Formula  Space group  System  Theory  Remark  Result
AsGa  F$\bar{4}$3m, #216  Ga-site Cr at a perfect (undissociated) screw dislocation, Burgers vector 1/2⟨110⟩, line along ⟨110⟩, core structure: glide set, reconstructed with a double period, one defect per 16.0 Å of line  HSE06 on r2SCAN geometries  not checked against measurements  most stable charge state (at the core, Fermi level at mid-gap) -1 e; most stable charge state (in the bulk, Fermi level at mid-gap) -1 e; transition level above the bulk valence band (0/-1, at the core) 0.39 eV; transition level above the bulk valence band (+1/0, in the bulk) 0.09 eV; transition level above the bulk valence band (0/-1, in the bulk) 0.62 eV
amorphous gallium zinc oxide with an atomic Ga:Zn ratio of 1:1  -  Zn atom (bonded to 4 O; 2.91 Å from the defect) at interstitial H (charge -1; as H on metal; nearest metals Ga at 1.6 Å, Zn at 2.2 Å, Ga at 2.5 Å, Zn at 2.9 Å and Zn at 3.0 Å)  r2SCAN  not checked against measurements; a learned potential made the glass; usually not the lowest form at this charge; without the cell's charged background, about 0.2 eV higher per unit of positive charge; with the core hole its sign may differ  initial-state Zn 1s binding-energy shift (relative to its element's mean in the defect-free film) -0.14 eV; initial-state Zn 1s binding-energy shift (relative to the same atom without the defect) -0.20 eV
bare Al(111)  -  ordered monolayer of the thiol C12H23F3S (R-SH → RS* + ½ H2, R = 12,12,12-trifluorododecyl), 3.63 molecules per nm², 1 per cell  rev-vdW-DF2  -  number of gauche bonds in the tails 0 per cell; mean number of bonds to the surface 2 per molecule; mean bond length from the molecule's S to the surface's Al 2.44 Å
A-La$_{2}$O$_{3}$  -  O interstitial (O$_{i}$), net spin 1 μB at charge -1 and 0 μB at charge -2  HSE06  one charge is never the lowest (negative U); the carrier changes its orbital on the way; such barriers missed their lab check, and real ones can be far lower  classical capture barrier from the configuration-coordinate curves (electron capture at charge -1) 0.89 eV; Marcus capture barrier (electron capture at charge -1) 1.13 eV
gaseous P(NEt2)2(OH)  -  name: bis(diethylamino)(hydroxy)phosphine  binary-encounter-Bethe (BEB) theory on Hartree-Fock orbitals with an ωB97M-V threshold  this method missed its lab check  peak total electron-impact ionization cross section 30.4 Å²
precursor complex in the gas-phase ligand metathesis of Hf(C$_{2}$H$_{5}$)F$_{3}$ with Zn(C$_{2}$H$_{5}$)$_{2}$ giving Hf(C$_{2}$H$_{5}$)$_{2}$F$_{2}$ and Zn(C$_{2}$H$_{5}$)F  -  singlet  PW6B95-D3(BJ)//ωB97X-D3(BJ)  not checked against measurements  enthalpy at 298 K relative to the separated reactants -27.6 kJ/mol
α-GaN  -  Ca-F pair (Ca$_{Ga}$–F$_{i}$), charge -1, C1 symmetry, local vibrational mode: the 8th highest of 9, in a phonon gap  r2SCAN  its lab check passed, but had no case like this  harmonic wavenumber 392 cm-1
OH-terminated α-cristobalite SiO$_{2}$(101) with 4.9 single Si-OH groups per nm²  -  band of the Si-O stretch of O bonded to Ru and Si (one mode per cell) at the reacting site before the step O-Ru(C5H5)* + HCOOH → O-Ru(O2CH)* + CpH (earlier: RuCp2 binds at O-H and loses Cp as CpH), 1.6 nm² cell  r2SCAN+rVV10  not checked against measurements  infrared intensity (per cell, field normal to the surface) 310 km/mol